{"compound": "amorphous In-Ga-Zn-O (In:Ga:Zn = 3:1:1)", "system": "O atom (bonded to 4 In at 2.16 to 2.35 Å), pristine, quenched model 8", "method": "LAK on r2SCAN geometries", "remark": "such values missed their lab check; a learned potential made the glass", "quadrupole coupling C_Q of ¹⁷O [MHz]": 2.99}